Computed values

HISS run on SSb3Sc5 [P-31m], substitutional P on the S site, 1 in 6 finished: density of states within about 0.4 eV of the Fermi level = 0.508 states/eV per atom
r²SCAN run on B11 AgTi [P4/nmm], substitutional vanadium on the Ti site, 1 in 16 finished: density of states within about 0.4 eV of the Fermi level = 0.603 states/eV per atom
HSE12s run on ZrTi2N4 [Cmcm], Sb substituting for Ti, 25% Sb finished: density of states within about 0.4 eV of the Fermi level = 0.082 states/eV per atom
PBEsol run on C2TaZr2 [C2/c], neutral C vacancy, 30-atom cell finished: density of states within about 0.4 eV of the Fermi level = 0.451 states/eV per atom
HSEsol run on Al9NbTaW [Fmm2] finished: density of states within about 0.4 eV of the Fermi level = 0.245 states/eV per atom
PBEsol run on YScAgIn [F-43m], neutral Ag-on-In antisite, 32-atom cell finished: density of states within about 0.4 eV of the Fermi level = 0.922 states/eV per atom
PBEsol run on Nb4NiP [P4/mcc] finished: density of states within about 0.4 eV of the Fermi level = 0.849 states/eV per atom
AM05 run on Co4Ge2LiZn [P4/mmm] finished: density of states within about 0.4 eV of the Fermi level = 0.552 states/eV per atom
r²SCAN run on Mg3ScZr2 [C2/m], substitutional Ti on the Zr site (next to 3 Mg, 3 Sc and 6 Zr), 1 in 12 finished: density of states within about 0.4 eV of the Fermi level = 0.879 states/eV per atom
r2SCAN+SOC run on BiHf2Pt9 [P4/mmm], neutral Hf antisite on the Pt site (site 3 of 4), 24-atom cell finished: density of states within about 0.4 eV of the Fermi level = 0.471 states/eV per atom
r²SCAN run on NbCr2 [P63/mmc] finished: density of states within about 0.4 eV of the Fermi level = 1.001 states/eV per atom
r²SCAN run on Al8Hf3Sc [P3m1], neutral Al vacancy (site 3 of 4), 36-atom cell finished: density of states within about 0.4 eV of the Fermi level = 0.495 states/eV per atom